Calculated properties

Mg3ZnSi2S8 (R-3m) was studied in hybrid DFT (HSE06) (remark: doubtful: it includes the strain energy of another functional's geometry), where its energy relative to the composition-weighted average of Mg$_{2}$SiS$_{4}$ and Zn$_{2}$SiS$_{4}$ in their Fd-3m forms equals 1.534 meV/atom.